First-principles data

Ga3PAs2 (Imm2), -2.25% uniaxial strain along [001], other dimensions held
functional: PBE
frequency of the lowest Γ-point optical mode (negative values denote imaginary frequencies): 76.20 cm⁻¹

ordered In0.5Al0.5N (P4/mmm, #123)
functional: PBEsol
remark: without LO-TO splitting
maximum zone-center phonon frequency (no LO-TO splitting): 627 cm⁻¹